First-principles data

Q: What does rev-vdW-DF2 give for La2Rh4NiPtB2 (I4/mmm) (remark: doubtful: it includes the strain energy of another functional's geometry)?
A: The ΔEf is -0.68 eV per atom.

Q: What does DFT (r2SCAN) give for FeCo3Ga4 (P4/mmm) (remark: doubtful)?
A: The ΔEf is -0.14 eV per atom.

Task: estimate the r²SCAN+rVV10 result for ZrTiNi6 (Cmmm).
Answer: ΔEf -0.37 eV per atom

Task: estimate the DFT (LDA) result for MgTaRh2 (P4/mmm).
Answer: ΔEf -0.55 eV per atom

Q: What does r²SCAN+SOC give for Na3AlP2 (Ibam)?
A: The ΔEf is -0.65 eV per atom.

Q: What does hybrid DFT (HSE06) give for Sr2Hf3O8 (C2/m)?
A: The ΔEf is -3.45 eV per atom.

Task: estimate the hybrid DFT (HSE06) result for magnesium hexafluorotitanate (MgTiF6) (Fm-3m).
Answer: ΔEf -3.68 eV per atom

Q: What does PET-OMat-S (machine-learned potential) give for HfPd6Cd (P4/mmm)?
A: The ΔEf is -0.61 eV per atom.

Q: What does DFT (PBEsol) give for Zr5Ru3 (P4/mmm)?
A: The ΔEf is -0.47 eV per atom.

Q: What does MACE-MPA-0+D3(BJ) (machine-learned potential) give for NaAgCd4Ga2Se8 (Pm)?
A: The ΔEf is -0.61 eV per atom.

Task: estimate the DFT (PBEsol) result for YNbGe (P4/nmm).
Answer: ΔEf -0.70 eV per atom

Task: estimate the r²SCAN+D3(BJ)-ATM result for Mg2ScWS5O (P1).
Answer: ΔEf -1.55 eV per atom

Q: What does GAM give for Al3GaP2N2 (I4/mmm)?
A: The ΔEf is 0.53 eV per atom.

Q: What does r²SCAN+rVV10 give for Mo2SSe3 (P-1)?
A: The ΔEf is -0.71 eV per atom.

Q: What does PET-OMat-S+D3(BJ) (machine-learned potential) give for HfZr2S6 (P-31m)?
A: The ΔEf is -1.68 eV per atom.

Q: What does optPBE-vdW give for Ba2MgCdAu4Zn2 (C222)?
A: The ΔEf is -0.60 eV per atom.

Q: What does DFT (PBEsol) give for SrMoF6 (C2/m)?
A: The ΔEf is -2.96 eV per atom.

Task: estimate the DFT (r2SCAN) result for NiCu2Sn2 (P-6m2).
Answer: ΔEf -0.06 eV per atom

Task: estimate the DFT (PBEsol) result for Na2AgTiF7 (Cm).
Answer: ΔEf -2.70 eV per atom

Task: estimate the DFT (r2SCAN) result for CaMgSi2P4 (I-4).
Answer: ΔEf -0.61 eV per atom

Task: estimate the MS-PBEl result for InAlPAs (R3m).
Answer: ΔEf -0.39 eV per atom

Task: estimate the PBEsol+SOC result for CuAg3 (Pm-3m).
Answer: ΔEf 0.07 eV per atom

Q: What does DFT (r2SCAN) give for VW2MoSi8 (Pmmm)?
A: The ΔEf is -0.38 eV per atom.

Q: What does DFT (PBEsol) give for Al4SiGe3P4 (Cm)?
A: The ΔEf is -0.32 eV per atom.